Calculated properties

Task: estimate the PBEsol result for AgCu₇P₈N₁₆ [#82].
Answer: V/N 9.7 A^3/atom

Task: estimate the r2SCAN result for Y₇RhZr₈N₁₆ [#2].
Answer: E_f -1.83 eV per atom